Simulation summary

With DFT-PBEsol, we obtain for Ga<sub>5</sub>CdLi<sub>6</sub> (P3m1, no. 156) (remark: doubtful) a D(E) averaged from about 0.4 eV below to about 0.4 eV above E<sub>F</sub> of 0.140 states/eV per atom.
With LAK, we obtain for GaInPSb (R3m) a volume per atom of 29 Å3/atom.